crystal; symmetry; theory; result
CsNa2I3; Immm, orthorhombic; HSE; calculated band gap 4.60 eV
strontium ferrate(VI) (SrFeO4); I4_1/a, tetragonal; r2SCAN+U+rVV10; magnetic moment 0.00 μB/atom
PbNiPdF6; P2_1, monoclinic; r2SCAN+U; "largest atomic moment 1.72 μB; magnetisation 0.00 T; lead of parallel spins over the best other order -116.5 meV per magnetic atom"
Na4VO4F; P2_1, monoclinic; GGA-PBE; "density 2.40 g/cm³; energy above competing phases 12 meV/atom; cohesive energy 4.61 eV/atom"
EuZnGaO4; R3m, rhombohedral; r²SCAN; "density 6.56 g/cm³; energy above competing phases 78 meV/atom; cohesive energy 4.85 eV/atom"
LiCaAlN2; P21/c; r²SCAN; formation energy -1.23 eV/atom
ThMnSbN; P4/nmm; r2SCAN+rVV10; formation energy -1.28 eV/atom
KCaSb; F-43m, cubic; r2SCAN+rVV10; formation energy -0.83 eV/atom